We ran r2SCAN+U on V₂O₂F₃ in No. 2 and found that its effective density of states at the valence band edge at 300 K is 1.1e+20 per cm³, its energy offset ΔE to the next same-spin valence band is 0.07 eV and its E_VBM − E_VBM(opposite spin) is 2.12 eV. We ran r2SCAN+U on Ba₄NiTc₂O₁₂ in No. 166 and found that its effective density of states at the valence band edge at 300 K is 4.1e+20 per cm³, its energy offset ΔE to the next same-spin valence band is 0.00 eV and its E_VBM − E_VBM(opposite spin) is 0.05 eV. We ran r2SCAN+U on BaFeF₅ in No. 14 and found that its effective density of states at the valence band edge at 300 K is 7e+20 per cm³, its energy offset ΔE to the next same-spin valence band is 0.00 eV and its E_VBM − E_VBM(opposite spin) is 0.04 eV. When Mn₃O₄ in No. 12 is calculated with r2SCAN+U, the effective density of states at the valence band edge at 300 K is 8.2e+19 per cm³, the energy offset ΔE to the next same-spin valence band is 0.00 eV and the E_VBM − E_VBM(opposite spin) is 0.13 eV. We ran r2SCAN meta-GGA on CaEu(OH)₂Cl₂ in No. 156 and found that its effective density of states at the valence band edge at 300 K is 1.4e+21 per cm³ and its energy offset ΔE to the next same-spin valence band is 0.01 eV. When Ca₅AgCl₁₂ in No. 12 is calculated with r2SCAN+rVV10, the effective density of states at the valence band edge at 300 K is 1e+21 per cm³, the energy offset ΔE to the next same-spin valence band is 0.49 eV and the E_VBM − E_VBM(opposite spin) is 0.12 eV. We ran r2SCAN+rVV10 on Cs₂KAmCl₆ in No. 225 and found that its effective density of states at the valence band edge at 300 K is 1e+21 per cm³, its energy offset ΔE to the next same-spin valence band is 0.00 eV and its E_VBM − E_VBM(opposite spin) is 1.81 eV. When MgCr₂Te₄ in No. 227 is calculated with r2SCAN+rVV10, the effective density of states at the valence band edge at 300 K is 4.8e+19 per cm³, the energy offset ΔE to the next same-spin valence band is 0.00 eV and the E_VBM − E_VBM(opposite spin) is 0.16 eV. When C₂₀H₂₂CuN₄O₈ in No. 2 is calculated with r2SCAN+rVV10, the effective density of states at the valence band edge at 300 K is 1.6e+20 per cm³, the energy offset ΔE to the next same-spin valence band is 0.36 eV and the E_VBM − E_VBM(opposite spin) is 0.00 eV. We ran r2SCAN+U on CdMnTeO₆ in No. 163 and found that its effective density of states at the valence band edge at 300 K is 2.4e+20 per cm³, its energy offset ΔE to the next same-spin valence band is 0.00 eV and its E_VBM − E_VBM(opposite spin) is 0.24 eV. When KRaAmWO₆ in No. 216 is calculated with r2SCAN meta-GGA, the effective density of states at the valence band edge at 300 K is 2.1e+20 per cm³, the energy offset ΔE to the next same-spin valence band is 0.00 eV and the E_VBM − E_VBM(opposite spin) is 2.20 eV. We ran r2SCAN meta-GGA on EuPtSbO₆ in No. 163 and found that its effective density of states at the valence band edge at 300 K is 2.5e+20 per cm³, its energy offset ΔE to the next same-spin valence band is 0.01 eV and its E_VBM − E_VBM(opposite spin) is 0.17 eV. When Th₂Np₂N₇ in No. 227 is calculated with r2SCAN meta-GGA, the effective density of states at the valence band edge at 300 K is 9.9e+19 per cm³, the energy offset ΔE to the next same-spin valence band is 0.00 eV and the E_VBM − E_VBM(opposite spin) is 0.05 eV. When Ba3VO6 in Cmc21 is calculated with r2SCAN meta-GGA, the effective density of states at the valence band edge at 300 K is 3.2e+20 per cm³, the energy offset ΔE to the next same-spin valence band is 0.08 eV and the E_VBM − E_VBM(opposite spin) is 0.46 eV. When C₃₀H₂₆Cu₃N₄O₁₀ in No. 2 is calculated with r2SCAN+rVV10, the effective density of states at the valence band edge at 300 K is 2.7e+20 per cm³, the energy offset ΔE to the next same-spin valence band is 0.12 eV and the E_VBM − E_VBM(opposite spin) is 0.06 eV. We ran r2SCAN+rVV10 on C₁₂H₁₆Cl₂N₄Ni in No. 14 and found that its effective density of states at the valence band edge at 300 K is 3.7e+20 per cm³, its energy offset ΔE to the next same-spin valence band is 0.00 eV and its E_VBM − E_VBM(opposite spin) is 0.64 eV. When RbKNpBr₆ in No. 163 is calculated with r2SCAN+rVV10, the effective density of states at the valence band edge at 300 K is 7.3e+20 per cm³, the energy offset ΔE to the next same-spin valence band is 0.00 eV and the E_VBM − E_VBM(opposite spin) is 0.57 eV. We ran r2SCAN+U on CaZn₃V₄O₁₂ in No. 2 and found that its effective density of states at the valence band edge at 300 K is 2.4e+20 per cm³, its energy offset ΔE to the next same-spin valence band is 0.13 eV and its E_VBM − E_VBM(opposite spin) is 1.22 eV. We ran r2SCAN+rVV10 on C16H14Br2CuN2O4 in C2/c and found that its effective density of states at the valence band edge at 300 K is 1.6e+20 per cm³, its energy offset ΔE to the next same-spin valence band is 0.00 eV and its E_VBM − E_VBM(opposite spin) is 0.05 eV. When RbKCrO3 in P-1 is calculated with r2SCAN+U, the effective density of states at the valence band edge at 300 K is 5.6e+20 per cm³, the energy offset ΔE to the next same-spin valence band is 0.26 eV and the E_VBM − E_VBM(opposite spin) is 1.70 eV. When RbLiPuO3 in P21/m is calculated with r2SCAN meta-GGA, the effective density of states at the valence band edge at 300 K is 2.3e+20 per cm³, the energy offset ΔE to the next same-spin valence band is 0.22 eV and the E_VBM − E_VBM(opposite spin) is 2.14 eV. We ran r2SCAN meta-GGA on CeGdCu₂O₂S₂ in No. 99 and found that its effective density of states at the valence band edge at 300 K is 7.4e+20 per cm³, its energy offset ΔE to the next same-spin valence band is 1.28 eV and its E_VBM − E_VBM(opposite spin) is 1.31 eV. We ran r2SCAN+rVV10 on RaPuBr₆ in No. 148 and found that its effective density of states at the valence band edge at 300 K is 4e+20 per cm³, its energy offset ΔE to the next same-spin valence band is 0.08 eV and its E_VBM − E_VBM(opposite spin) is 0.29 eV. We ran r2SCAN+rVV10 on CuGa₂(SeO₃)₄ in No. 14 and found that its effective density of states at the valence band edge at 300 K is 1.4e+21 per cm³ and its energy offset ΔE to the next same-spin valence band is 0.05 eV.